compound; case; functional; remark; energy of the lowest-lying product found for the same dissociation relative to the separated reactants (connectivity may differ from that written) [eV]
bare anatase TiO2(001); "etch step *TiF2 + HF(g) → *TiF2-F + H (on 1 F) (HF splitting its H-F bond; once the site has reacted with 2 HF), 1.28 nm² cell"; rev-vdW-DF2//r2SCAN+rVV10; "not checked against measurements; an adsorbed atom ends beneath the surface; other bonds change too; the surface is metastable, as it has a lower form"; -0.51